| Formula | Symmetry | Theory | Remark | Result |
|---|---|---|---|---|
| Ba<sub>4</sub>PoSe<sub>3</sub> | Pmmm | r2SCAN shifted to the HSE06 gap+SOC | - | static index of refraction (electronic only) 2.29; high-frequency dielectric constant ε<sub>∞</sub> 5.24; real part of the complex refractive index at 589 nm 2.55; long-wavelength birefringence 0.009; optical birefringence at 589 nm 0.034; E<sub>onset</sub> (direct absorption, α = 1/μm) 2.08 eV |
| Ga<sub>6</sub>NiY | P4/mmm | DFT (r2SCAN) | metallic, and in good metals electrons carry most of the heat | ratio of bulk modulus to shear modulus 2.55; longitudinal sound velocity 4.56 km/s; S-wave velocity V<sub>S</sub> 2.31 km/s; mean sound speed 2.59 km/s; Debye temperature T<sub>D</sub> 299 K; κ<sub>ph</sub>,min 0.77 W/m-K |
| Bi<sub>2</sub>PtHf<sub>6</sub> | P-62m | DFT (r2SCAN) | - | mean Bader atomic volume of hafnium 18.1 Å3; mean Bader atomic volume of platinum 27.1 Å3; mean Bader atomic volume of bismuth 30.8 Å3 |
| NiMoSi | P2<sub>1</sub>/m | DFT (r2SCAN) | - | DOS at the Fermi level 0.73 per eV per atom |
| Fe<sub>2</sub>MnTaC | P4/mmm | DFT (r2SCAN) | - | CIELAB lightness 78; CIELAB red-green coordinate a* 1; b* 0.00; CIE 1976 a,b chroma 1 |
| Eu<sub>2</sub>CaAsBr<sub>3</sub> | P4/mmm | r2SCAN+rVV10 | - | interband contribution to ε<sub>2</sub> at 3 eV 2.9; interband contribution to ε<sub>2</sub> at 5 eV 3.0 |
| BiSn<sub>3</sub>Rh<sub>4</sub>Ba<sub>2</sub> | P-4m2 | DFT (r2SCAN) | - | V<sub>zz</sub> at the Ba nucleus -1.51 ×10²¹ V/m²; EFG asymmetry (Ba) 0.64; magnitude of C<sub>Q</sub>(Ba) 8.60 MHz; Ba NQR frequency ν<sub>NQR</sub> (highest line) 4.59 MHz; V<sub>zz</sub> at the Bi nucleus -37.3 ×10²¹ V/m²; EFG asymmetry (Bi) 0.00 |
| ThAg<sub>2</sub>Cs<sub>2</sub>Se<sub>4</sub> | C2/m | r2SCAN+rVV10 | - | ΔE<sub>f</sub> -1.33 eV per atom |
| IrMgBiO<sub>6</sub> | P-31c | DFT (r2SCAN) | - | calculated minimum direct band gap 0.50 eV; calculated E<sub>g</sub>^SOC 0.19 eV |
| YSc | Pmma | DFT (r2SCAN) | - | bulk modulus K 47 GPa |
| Sc<sub>2</sub>Te<sub>3</sub> | R-3c | r2SCAN+rVV10 | - | ΔE<sub>f</sub> -1.41 eV per atom |
| AuNa<sub>3</sub>O<sub>2</sub> | Ibam | r2SCAN shifted to the HSE06 gap | - | calculated absorption edge offset above E<sub>g</sub> 0.60 eV; E<sub>onset</sub> (direct absorption, α = 10/μm) 4.10 eV; direct absorption coefficient at 589 nm 0.00 per μm; theoretical maximum power conversion efficiency of a 0.5 μm thick solar cell from direct absorption 5.3 % |
| FeMnTe<sub>4</sub> | P2/m | r2SCAN+rVV10 | - | volume scaling exponent of the magnetic moment 0.61; inverse volume compressibility 37.7 GPa |
| Al<sub>9</sub>Pt<sub>3</sub>Sr<sub>2</sub> | Cmcm | DFT (r2SCAN) | - | mean imaginary part of the interband dielectric function from 800 to 2500 nm 12 |
| AlGaY<sub>4</sub> | C2/c | DFT (r2SCAN) | - | net magnetic moment μ 0.32 μB per atom |
| GaCuU | P6<sub>3</sub>/mmc | DFT (r2SCAN) | - | mean Bader atomic volume of uranium 20.5 Å3; mean Bader atomic volume of copper 15.2 Å3; mean Bader atomic volume of gallium 17.2 Å3 |